amorphous Al2O3 surface model (OH coverage = 7.2 nm⁻²), band of the bend of OH bonded to two Al (the 3rd highest in wavenumber of 6 such; one mode per cell), simulation cell of 1.1 nm² | PBEsol (remark: such values missed their lab check in r2SCAN+rVV10; one small patch, and a learned potential made the glass) | harmonic frequency 938 cm^-1
α-cristobalite SiO2(101) surface with 4.9 single silanol groups per nm², band of the Si-O stretch of OH bonded to Si (mixed with the bend of OH bonded to Si; motion of the slab's own bonds; 5 modes per cell) at the reacting site before the step O-H* + Hf(OMe)4 → O-Hf(OMe)3* + MeOH, simulation cell of 1.6 nm² | rev-vdW-DF2 (remark: such values missed their lab check in r2SCAN+rVV10) | intensity-weighted band centre (harmonic) 892 cm^-1
(0001) surface of β-Si3N4 bearing 6.0 NH2 and 6.0 NH per square nanometer, band of the N-H stretch of weakly hydrogen-bonded NH bonded to two Si (one mode per cell) at the reacting site after the step N-MoF5* + NH3 → N-MoF4(NH2)* + HF (earlier: MoF6 binds at N-H and loses F as HF; one surface proton had also moved), simulation cell of 1.5 nm² | PBEsol (remark: such values missed their lab check in r2SCAN+rVV10; the product may have lower forms) | harmonic frequency 3356 cm^-1
diamond cubic elemental silicon, interstitial carbon paired with a substitutional aluminum atom (C_i–Al_Si), charge 0, C2v symmetry, local vibrational mode: the 2nd highest of 3, shared by the defect's C and Al | r2SCAN | harmonic vibrational frequency 766 cm^-1 | harmonic wavenumber for a supercell of 64 lattice sites with single-k-point sampling 758 cm^-1 | harmonic vibrational wavenumber after ¹²C → ¹³C isotopic substitution of the defect's C 745 cm^-1